First-principles data

orthorhombic NiYGe$_{2}$ (Cmcm, #63), (001) slab, 4.1 Å slab | HSE03 | calculated bandgap: 0.00 eV
AlP (P42/mnm), (001) surface, 3.9 Å film | hybrid DFT (HSE06) | calculated bandgap: 3.14 eV [measured: bulk AlP (phase not stated): band gap 2.45 eV (approximate)]
tetragonal Ni$_{4}$TaP$_{2}$ (P4$_{2}$/mnm, #136), (001) slab, 8.7 Å slab | hybrid DFT (HSE06) | calculated bandgap: 0.00 eV
orthorhombic Cu$_{2}$Ca$_{3}$O$_{5}$ (Immm, #71), (010) slab, 5.7 Å slab | optPBE-vdW (remark: doubtful: the gap is so narrow that the bands may be crossed or inverted) | calculated bandgap: 0.09 eV
orthorhombic MoTi$_{3}$Si$_{4}$ (Cmc2$_{1}$, #36) | HISS+SOC | calculated bandgap: 0.00 eV
orthorhombic IrRuLa$_{4}$ (Cmmm, #65), (100) slab, 14.1 Å slab | hybrid DFT (HSE06) | calculated bandgap: 0.00 eV
monoclinic ordered In$_{0.2}$Ga$_{0.2}$Al$_{0.6}$Sb (Cm, #8), (010) slab, 8.8 Å slab | hybrid DFT (HSE06) | calculated bandgap: 1.32 eV
monoclinic ordered Sn$_{0.75}$Si$_{0.25}$O$_{2}$ (P2/m, #10) | GW (G₀W₀@r²SCAN) | calculated bandgap: 3.66 eV
monoclinic ordered Cd$_{0.25}$Zn$_{0.125}$Hg$_{0.625}$S$_{0.25}$Te$_{0.75}$ (Cm, #8) | TPSSh | calculated bandgap: 0.36 eV
In$_{3}$Zr$_{3}$Sc, (0001)-oriented slab, roughly 12 angstroms thick, using the ordered phase's crystallographic axes, outermost indium atoms replaced by gallium | hybrid DFT (HSE06) | calculated bandgap: 0.00 eV
tetragonal Au$_{4}$Lu (I4/m, #87), (100) slab, 9.9 Å slab | DFT-PBEsol | calculated bandgap: 0.00 eV
orthorhombic ordered Si$_{1.5}$Ge$_{0.5}$C (Pmn2$_{1}$, #31) | v2-sregTM | calculated bandgap: 0.00 eV